Simulation summary

Hg3(BO3)(PO4) in Pna2_1 by DFT-r2SCAN -> energy of formation -1.45 eV per atom
Hg8Cd7TiTe8S8 in P1 by r2SCAN+rVV10 -> energy of formation -0.40 eV per atom
LiSrSb in Pnma by DFT-r2SCAN -> energy of formation -1.14 eV per atom
Cu2CdSnSeS3 in Cm by r2SCANh -> energy of formation -0.55 eV per atom
NdPtSi in I4_1md by DFT-r2SCAN -> energy of formation -1.24 eV per atom
In7CrV8O32 in C2/m by DFT-r2SCAN -> energy of formation -2.30 eV per atom
Mg3Pd3Zn2 in R3m by r2SCAN+rVV10 -> energy of formation -0.53 eV per atom
tysonite-type BiF3 by r2SCAN0 -> energy of formation -2.59 eV per atom [expt.: BiF3 (phase not stated): formation enthalpy = -909.2 kJ/mol (298.15 K)]
Ba2S3 in I4_1md by vdW-DF-cx -> energy of formation -1.79 eV per atom
Mg2In2Te5 in C2 by r2SCAN+rVV10 -> energy of formation -0.68 eV per atom
LaCu2In in Fm-3m, no spin by DFT-r2SCAN -> energy of formation -0.29 eV per atom
YHf3N4 in P6_3/mmc by DFT-r2SCAN -> energy of formation -1.93 eV per atom
Ho5Sb4Se in I4/m by r2SCAN+rVV10 -> energy of formation -1.52 eV per atom
Ba24HfMo7O48 in P1 by DFT-r2SCAN -> energy of formation -2.81 eV per atom
GaRuO4 in I4_1md by DFT-r2SCAN -> energy of formation -1.47 eV per atom
Pb8RhGe7F48 in P-1 by PBE0 -> energy of formation -2.50 eV per atom